{"compound": "ZnGeO2", "space_group": "Cmc21", "system": "at 3 GPa", "method": "rev-vdW-DF2", "longest Ge bond length in the first coordination shell [Å]": 1.890, "volumetric change [%]": -3.060}
{"compound": "Ta2TiW2C5", "space_group": "C2/m", "method": "DFT-PBEsol", "V/N [Å³ per atom]": 10.5}